Calculated properties

| Compound | System | Functional | Remark | Shortest Mo–Si interatomic distance involving the solute [Å] | Shortest Mo–Ti interatomic distance involving the solute [Å] | V_Voronoi of the Mo solute [Å³] |
|---|---|---|---|---|---|---|
| Mo substituting for Si at the coherent interface of C54 TiSi2(001) with O-terminated α-quartz SiO2(0001) | most stable site, one solute atom per 0.59 nm², matched at 1:1 surface cells, rotated by 0.1°, SiO2 strained by -2.9% and -3.4%, with a the shortest axis and c the longest | r²SCAN | an idealized interface, with no sites tried inside the SiO2; may not be fully relaxed | 2.40 | 2.66 | 14.4 |